- SiC4 (space group R3m), +2% biaxial strain parallel to (0001): GFN1-xTB (tight binding) V/N 7.9 Å^3/atom
- hafnium(IV) chloride (space group P2/c): r2SCAN+D3(BJ) calculated min. direct gap 4.415 eV
- Mg2WGeO6 (space group R3): GGA-PBE (remark: doubtful) directional harmonic mean hole mass ⟨1/m_h*⟩⁻¹ 1.641 m_e
- La2Ba2CuO6 (space group I4/mmm): MACE-MPA-0 (machine-learned potential) elastic tensor component C44 37.66 GPa, isotropic Poisson ratio (VRH) 0.300, v_L (polycrystal) 4.932 km/s, v_t (polycrystal) 2.637 km/s, Debye temperature (elastic) 339.0 K
- Sc6GaAlN8 (space group P3m1): MACE-MPA-0 (machine-learned potential) (remark: doubtful; without LO-TO splitting) ω_max(Γ) 582 cm⁻¹
- Cu3Au-type VPt3, -1% biaxial strain parallel to (111): WC total magnetic moment per atom 0.32 μ_B/atom [expt.: unstrained VPt3 (Cu3Au type, Pm-3m): saturation moment per atom 0.0253 μB (atomically ordered)]
- vacancy-ordered double perovskite rubidium hexachlorotellurate(IV) (space group Fm-3m), -1.2% biaxial strain parallel to (001): PET-MAD-S 1.6 (machine-learned potential) total energy per atom referenced to zero strain 0.689 meV/atom, average in-plane normal stress (+ tensile, − compressive) -0.292 GPa
- LiRhNiBi (space group F-43m): GGA-PBEsol formation energy from the elements -0.11 eV atom⁻¹